rhombohedral In3Ga2As2Sb3 in R3m, rhombohedral by PBEsol => lowest optical phonon at the zone centre (negative if imaginary) 27.19 cm⁻¹
monoclinic Co2PdNi3 in C2/m, monoclinic by EAM (force field) => lowest optical phonon at the zone centre (negative if imaginary) 114.4 cm⁻¹
tetragonal RuRhPt2Al4 in P4mm, tetragonal by PBEsol => lowest optical phonon at the zone centre (negative if imaginary) 73.86 cm⁻¹
Sc6GeSe2S3 in C2/m by PBEsol => lowest optical phonon at the zone centre (negative if imaginary) 112.9 cm⁻¹